Ca4O3F2 [C2/m] by DFT-r2SCAN => mean Bader basin volume (Ca) 12.0 Å³, mean Bader basin volume (O) 18.2 Å³, mean Bader basin volume (F) 16.5 Å³
monoclinic Al1 Sc2 Si2 [C2/m] by DFT-r2SCAN => mean Bader basin volume (Sc) 11.9 Å³, mean Bader basin volume (Al) 10.8 Å³, mean Bader basin volume (Si) 26.6 Å³
Ca5CuO6 [C2/m] by r2SCAN+U => mean Bader basin volume (Ca) 11.4 Å³, mean Bader basin volume (Cu) 11.1 Å³, mean Bader basin volume (O) 14.8 Å³
orthorhombic Au3 Ba3 Ga2 [Cmcm] by DFT-r2SCAN => mean Bader basin volume (Ba) 29.4 Å³, mean Bader basin volume (Au) 33.8 Å³, mean Bader basin volume (Ga) 21.1 Å³
orthorhombic Al1 As2 Na1 Rb2 [Ibam] by r2SCAN+rVV10 => mean Bader basin volume (Rb) 30.5 Å³, mean Bader basin volume (Na) 9.8 Å³, mean Bader basin volume (Al) 8.2 Å³, mean Bader basin volume (As) 45.7 Å³
orthorhombic Mn1 S4 Sn2 [Imma] by DFT-r2SCAN => mean Bader basin volume (Mn) 10.9 Å³, mean Bader basin volume (Sn) 19.9 Å³, mean Bader basin volume (S) 26.6 Å³
Y6Zn5Sn [Immm] by DFT-r2SCAN => mean Bader basin volume (Y) 17.7 Å³, mean Bader basin volume (Zn) 27.4 Å³, mean Bader basin volume (Sn) 36.5 Å³
orthorhombic Ga1 Pt1 V6 [Amm2] by DFT-r2SCAN => mean Bader basin volume (V) 11.7 Å³, mean Bader basin volume (Pt) 22.4 Å³, mean Bader basin volume (Ga) 16.8 Å³
hexagonal C2 Sb1 Te1 Ti4 [P-6m2] by DFT-r2SCAN => mean Bader basin volume (Ti) 9.6 Å³, mean Bader basin volume (C) 14.5 Å³, mean Bader basin volume (Sb) 26.8 Å³, mean Bader basin volume (Te) 25.8 Å³
rhombohedral Bi1 Lu1 O3 [R3c] by DFT-r2SCAN => mean Bader basin volume (Lu) 12.2 Å³, mean Bader basin volume (Bi) 19.9 Å³, mean Bader basin volume (O) 14.7 Å³
triclinic B2 Ba2 Fe2 Mg1 O18 P4 [P1] by r2SCAN+U => mean Bader basin volume (Ba) 23.7 Å³, mean Bader basin volume (Mg) 4.8 Å³, mean Bader basin volume (Fe) 11.3 Å³, mean Bader basin volume (B) 1.2 Å³, mean Bader basin volume (P) 2.8 Å³, mean Bader basin volume (O) 14.6 Å³
NaPuWO4(SeO4) [I-4] by r2SCAN+U => mean Bader basin volume (Na) 8.6 Å³, mean Bader basin volume (Pu) 17.7 Å³, mean Bader basin volume (W) 10.1 Å³, mean Bader basin volume (Se) 7.4 Å³, mean Bader basin volume (O) 14.4 Å³
hexagonal Ni2 Sn1 Ti1 [P6_3/mmc] by DFT-r2SCAN => mean Bader basin volume (Ni) 14.4 Å³, mean Bader basin volume (Ti) 10.6 Å³, mean Bader basin volume (Sn) 18.8 Å³
orthorhombic Cl2 Cr1 I2 Rb2 [Cmce] by r2SCAN+U+rVV10 => mean Bader basin volume (Rb) 27.7 Å³, mean Bader basin volume (Cr) 12.5 Å³, mean Bader basin volume (I) 54.2 Å³, mean Bader basin volume (Cl) 28.5 Å³
monoclinic Ce1 K2 Sr1 Te4 [P2/m] by r2SCAN+rVV10 => mean Bader basin volume (K) 22.8 Å³, mean Bader basin volume (Sr) 20.4 Å³, mean Bader basin volume (Ce) 21.8 Å³, mean Bader basin volume (Te) 53.6 Å³
K2TlAcO4 [P2/m] by DFT-r2SCAN => mean Bader basin volume (K) 19.3 Å³, mean Bader basin volume (Tl) 18.0 Å³, mean Bader basin volume (Ac) 21.6 Å³, mean Bader basin volume (O) 16.3 Å³
Pd2Pt3Ag [P-3m1] by DFT-r2SCAN => mean Bader basin volume (Pd) 14.2 Å³, mean Bader basin volume (Pt) 16.5 Å³, mean Bader basin volume (Ag) 14.6 Å³
orthorhombic Ag4 Au1 Ga1 [Amm2] by DFT-r2SCAN => mean Bader basin volume (Ag) 16.9 Å³, mean Bader basin volume (Au) 19.5 Å³, mean Bader basin volume (Ga) 15.7 Å³
monoclinic Br1 I1 Th1 [P2_1/m] by r2SCAN+rVV10 => mean Bader basin volume (Th) 26.6 Å³, mean Bader basin volume (I) 39.3 Å³, mean Bader basin volume (Br) 33.1 Å³
tetragonal ordered CuIn0.5Al0.5S2 [I-4] by DFT-r2SCAN => mean Bader basin volume (Cu) 14.1 Å³, mean Bader basin volume (In) 18.2 Å³, mean Bader basin volume (Al) 5.4 Å³, mean Bader basin volume (S) 26.6 Å³
rhombohedral Ag2 Cl6 Ir1 K1 [R-3] by r2SCAN+rVV10 => mean Bader basin volume (K) 21.5 Å³, mean Bader basin volume (Ag) 20.2 Å³, mean Bader basin volume (Ir) 14.7 Å³, mean Bader basin volume (Cl) 28.2 Å³
orthorhombic Au1 Ba1 Ce1 Se2 Te1 [Cmcm] by r2SCAN+rVV10 => mean Bader basin volume (Ba) 27.9 Å³, mean Bader basin volume (Ce) 21.2 Å³, mean Bader basin volume (Au) 24.8 Å³, mean Bader basin volume (Te) 37.5 Å³, mean Bader basin volume (Se) 35.4 Å³
orthorhombic ordered Hg0.5Cd1.5AsBr [Pmma] by r2SCAN+rVV10 => mean Bader basin volume (Hg) 30.2 Å³, mean Bader basin volume (Cd) 23.5 Å³, mean Bader basin volume (As) 30.8 Å³, mean Bader basin volume (Br) 37.4 Å³
SbSeI [Pnma] by r2SCAN+rVV10 => mean Bader basin volume (Sb) 24.4 Å³, mean Bader basin volume (Se) 29.5 Å³, mean Bader basin volume (I) 42.2 Å³
orthorhombic Cu1 Sr2 Zn5 [Cmcm] by DFT-r2SCAN => mean Bader basin volume (Sr) 19.5 Å³, mean Bader basin volume (Cu) 25.8 Å³, mean Bader basin volume (Zn) 20.8 Å³
tetragonal Mg1 Nb2 Pd9 [P4/mmm] by DFT-r2SCAN => mean Bader basin volume (Mg) 5.5 Å³, mean Bader basin volume (Nb) 12.7 Å³, mean Bader basin volume (Pd) 16.9 Å³
cubic Al6 Am4 O12 Te1 [I-43m] by DFT-r2SCAN => mean Bader basin volume (Al) 3.5 Å³, mean Bader basin volume (Am) 26.0 Å³, mean Bader basin volume (O) 18.6 Å³, mean Bader basin volume (Te) 61.9 Å³
triclinic Co1 Ge13 P1 Si17 [P1] by DFT-r2SCAN => mean Bader basin volume (Co) 16.5 Å³, mean Bader basin volume (Ge) 22.5 Å³, mean Bader basin volume (Si) 19.7 Å³, mean Bader basin volume (P) 24.0 Å³
monoclinic vanadium(II) phosphate [P2_1/c] by r2SCAN+U => mean Bader basin volume (V) 10.9 Å³, mean Bader basin volume (P) 2.8 Å³, mean Bader basin volume (O) 14.1 Å³
rhombohedral Eu1 La3 O14 Zr4 [R-3m] by DFT-r2SCAN => mean Bader basin volume (La) 18.1 Å³, mean Bader basin volume (Eu) 15.6 Å³, mean Bader basin volume (Zr) 10.1 Å³, mean Bader basin volume (O) 14.4 Å³
tetragonal Al4 Ce1 [I4/mmm] by DFT-r2SCAN => mean Bader basin volume (Ce) 23.1 Å³, mean Bader basin volume (Al) 20.0 Å³
monoclinic Cu2 Ni1 Pt2 [C2/m] by DFT-r2SCAN => mean Bader basin volume (Ni) 10.4 Å³, mean Bader basin volume (Pt) 16.9 Å³, mean Bader basin volume (Cu) 10.5 Å³